Computed values

| formula | space group | theory | result |
|---|---|---|---|
| Pt2CuAl4 | R-3m, No. 166 | GGA-PBEsol | ρ_calc 8.85 g/cc; electronic density of states at the Fermi level N(EF) 0.31 per eV per atom |
| CdBe2Te3 | Cc, No. 9 | r2SCAN+rVV10 | E_form -0.45 eV atom⁻¹ |